Calculated properties

Calculations on Sr2PdCuAl4 (space group Amm2) with r2SCAN yield an average Bader charge of Sr of 1.32 e, an average Bader charge of Pd of -3.03 e, an average Bader charge of Cu of -2.29 e and an average Bader charge of Al of 0.67 e.
Calculations on NbW3Mo6 (space group P21/m) with r2SCAN yield an average Bader charge of Nb of 0.69 e, an average Bader charge of W of -0.11 e and an average Bader charge of Mo of -0.06 e.
Calculations on Mn5Co6Ru (space group Cmmm) with r2SCAN yield a volume magnetization μ0M of 2.06 T and an electron spin polarisation at εF of 79 %.
Calculations on Ni3Rh4Ir (space group C2/m) with r2SCAN yield a distance between the nearest nickel and rhodium atoms of 2.57 Å and a distance between the nearest rhodium and iridium atoms of 2.62 Å.
With r2SCAN, we obtain for Mg2Zn (space group P-62m) an ε″ (interband, 3 eV) of 5.4 and an ε″ (interband, 5 eV) of 1.1.
With r2SCAN, we obtain for YPd4Zn2Al (space group R-3m) an ε″ (interband, 0.5 eV) of 49, an ε″ (interband, 0.75 eV) of 38, an ε″ (interband, 1 eV) of 27, an ε″ (interband, 1.25 eV) of 23, an ε″ (interband, 1.5 eV) of 17 and an ε″ (interband, 2 eV) of 10.
Calculations on LiBaAuSe2 (space group Cmme) with r²SCAN+rVV10 yield a calculated min. direct gap (incl. SOC) of 1.30 eV.
With r2SCAN, we obtain for Zr3Ir2PtAl3 (space group P-62m) a Re(ε) at 633 nm of 7.9 and an imaginary part of the dielectric constant at a wavelength of 633 nm of 29.
Calculations on nickelphosphide (trinickel phosphide) with r2SCAN yield a Re(ε) at 633 nm of -1.3 and an imaginary part of the dielectric constant at a wavelength of 633 nm of 19.
With r2SCAN, we obtain for AgPuO(PO4) (space group C2/c) an E_hull of 35 meV/atom, a cohesive energy (E_coh) of 5.39 eV atom⁻¹, a crystal density of 6.41 g/cc and an E_form (SOC) of -2.439 eV atom⁻¹.
With r²SCAN+rVV10 shifted to the HSE06 gap, we obtain for RbNaZnBr4 (space group P21/m) a real part of the refractive index for E ∥ b at 589 nm of 1.76, a refractive index along the a axis at 589 nm of 1.77 and a refractive index at 589 nm normal to the ab plane of 1.77.
With r²SCAN+U, we obtain for Mn(PO4)F (space group P-1) an electron band mass of 1.80 m₀.
With r2SCAN, we obtain for Li8CdGa2 (space group R-3m) a ħω_p of 5.63 eV, a root-mean-square Fermi velocity of 7.63 ×10⁵ m/s, a bulk resistivity × electron mean free path of 12.4 ×10⁻¹⁶ Ω m², a lowest plasma frequency ωp of 5.52 eV, a Drude plasma energy (maximum over directions) of 5.69 eV and a ρ0λ along the best axis of 12.0 ×10⁻¹⁶ Ω m².
Calculations on Rb4H2ClF (space group P2/m) with r²SCAN+rVV10 yield a 2p orbital population per F atom (occupied states) of 5.8 and a VBM-referenced center of mass of the occupied F 2p partial DOS of -3.03 eV.
With r²SCAN+U shifted to the HSE06 gap, we obtain for Ti5O9 (space group P1) a n(589 nm) at 36° from c of 2.16, a refractive index at 589 nm for light polarized at 36° to b of 2.23 and an index of refraction at 589 nm along a principal axis tilted 51° from a of 2.41.
With r²SCAN+rVV10, we obtain for CdGa2Te2Se2 (space group C2) a calculated band-gap energy of 1.56 eV.